Simulation summary

Sr2NiPdP2 [P-6m2] was studied in r2SCAN, where its R at λ = 450 nm equals 43 %, its R at λ = 550 nm equals 44 %, its R at λ = 633 nm equals 52 % and its R at λ = 650 nm equals 54 %.
Dy2ReC2 [Pnma] was studied in r2SCAN, where its average Bader charge of Dy equals 1.62 e, its average Bader charge of Re equals 0.10 e and its average Bader charge of C equals -1.67 e.
Within r2SCAN, Hf3CTe [Cmcm] is found to have an unscreened Drude plasma energy of 2.63 eV, an unscreened plasma energy (minimum over polarisation directions) of 2.09 eV, a lowest-energy plasmon of 18.95 eV, a solar energy absorption of an opaque layer of 46 %, a T_lum (film thickness 10 nm) of 29 % and a spectral width of the indefinite-permittivity range of 0.00 eV.
Rb3YF6 [Fm-3m] was studied in r2SCAN, where its CBM effective mass equals 0.55 m_e.